First-principles data

| Crystal | Symmetry | Method | Result |
|---|---|---|---|
| AcAl2AmO6 | P42/ncm | r²SCAN | μ_0M 0.63 T |
| Ba2MgRhO6 | Fm-3m | r²SCAN | calculated minimum direct band gap 0.29 eV |
| YTa(PO4)2(SO4) | #9 | r²SCAN | band gap E_g neglecting spin-orbit coupling (r2SCAN) 3.66 eV |
| NaPb2PuO6 | #146 | r²SCAN shifted to the HSE06 gap | refractive index in the long-wavelength limit 2.38; optical dielectric constant 5.67; RI at 589 nm 2.57; Δn(λ → ∞) 0.090; birefringence at 589 nm 0.130; direct absorption onset at α = 1 μm⁻¹ 2.55 eV |